With PBE+D3(BJ), we obtain for bromine on the sulfur site (BrS) (site 4 of 4) in Ga₂SeS (P3m1) (1 out of 12) (remark: doubtful) a c-axis length of 31.41 angstrom.

With DFT (PBE), we obtain for AlTlZnO₄ (R3m) (remark: doubtful) a c-axis length of 26.24 angstrom.

With DFT (PBEsol), we obtain for Cu₃KO₂ (R3̄m) (remark: doubtful) a c-axis length of 9.017 angstrom and an average distance d_avg from K to the 2 nearest atoms of 2.568 angstrom.

Calculations on platinum on the rhodium site (PtRh) in ThCr2Si2-type Rh₂BaAs₂ (I4/mmm) (Pt doping level: 25%) with DFT (r2SCAN) (remark: doubtful) yield a c-axis length of 12.97 angstrom.

Calculations on zirconium on the hafnium site (ZrHf) (site 2 of 4) in Hf₄N₃ (R3m) (Zr doping level: 25%) with DFT (PBE) (remark: doubtful) yield a c-axis length of 31.84 angstrom.

Calculations on In substituting for Si (next to 4 Si) in SnCSi6 (P-42m) (16.7% In) with DFT (PBE) yield a c-axis length of 5.296 angstrom, a mean distance between the dopant and its 4 nearest neighbours of 2.591 angstrom and a relative change in volume per atom of 7.386 %.

With DFT (PBEsol), we obtain for chlorine on the sulfur site (ClS) in kesterite CZTS (Cl doping level: 25%) a c-axis length of 10.83 angstrom, a mean distance between the dopant and its 4 nearest neighbours of 2.594 angstrom and a relative change in volume per atom of 1.806 %.

With PBE+D3(BJ), we obtain for chlorine on the selenium site (ClSe) in 2H-tungsten diselenide (1 out of 16) (remark: doubtful: the cell may not be fully relaxed) a c-axis length of 12.76 angstrom, a mean distance between the dopant and its 3 nearest neighbours of 2.497 angstrom and a relative change in volume per atom of -1.153 %.

Calculations on niobium oxide arsenate (P4/nmm) with DFT (r2SCAN) (remark: doubtful) yield a c-axis length of 4.068 angstrom.

Calculations on Sn substituting for Hf in HfO2 (P42/nmc) (1 in 8) with DFT (r2SCAN) (remark: doubtful) yield a c-axis length of 5.182 angstrom, a mean distance between the dopant and its 4 nearest neighbours of 2.005 angstrom and a relative change in volume per atom of 0.409 %.

With DFT (PBE), we obtain for indium on the iridium site (InIr) (site 1 of 3) in PtIr₆ (R3̄m) (In doping level: 16.7%) (remark: doubtful) a c-axis length of 47.28 angstrom.

With DFT (PBEsol), we obtain for PdPtSe2S2 (P-1) (remark: doubtful) a c-axis length of 7.880 angstrom.

With DFT (PBE), we obtain for phosphorus on the selenium site (PSe) in B₂CSe (R3m) (1 out of 7) (remark: doubtful) a c-axis length of 19.78 angstrom.

Calculations on tetragonal perovskite barium titanate with DFT (PBEsol) (remark: doubtful) yield a c-axis length of 4.069 angstrom. Experiment gives it a = 3.98, c = 4.018 Å (tetragonal).

Calculations on arsenic on the silicon site (AsSi) (site 1 of 5) in Ge₃Si₅ (R3m) (1 out of 20) with DFT (PBEsol) (remark: doubtful) yield a c-axis length of 38.18 angstrom.

Calculations on nitrogen on the oxygen site (NO) (site 6 of 7) in MoW₃O₁₂ (Cm) (N doping level: 4.17%) with DFT (r2SCAN) yield a c-axis length of 3.902 angstrom.